Calculated properties

Within r2SCAN, harmonic, Al4Pa (space group I4/mmm, No. 139) is found to have a lowest optical phonon at Γ (negative if imaginary) by r2SCAN of 110 cm⁻¹, a highest phonon at Γ without the LO shift by r2SCAN of 437 cm⁻¹, a lowest phonon among the waves that double the cell (negative if imaginary) by r2SCAN of 34 cm⁻¹, a most imaginary phonon (negative, or 0 if there is none) by r2SCAN of 0 cm⁻¹, a top of the phonon spectrum by r2SCAN of 454 cm⁻¹ and a mean phonon frequency by r2SCAN of 225 cm⁻¹. Within r2SCAN, harmonic, PPt5Sb (space group P4/mmm, No. 123) is found to have a lowest optical phonon at Γ (negative if imaginary) by r2SCAN of 5 cm⁻¹, a highest phonon at Γ without the LO shift by r2SCAN of 333 cm⁻¹, a lowest phonon among the waves that double the cell (negative if imaginary) by r2SCAN of -45 cm⁻¹, a most imaginary phonon (negative, or 0 if there is none) by r2SCAN of -45 cm⁻¹ and a top of the phonon spectrum by r2SCAN of 333 cm⁻¹.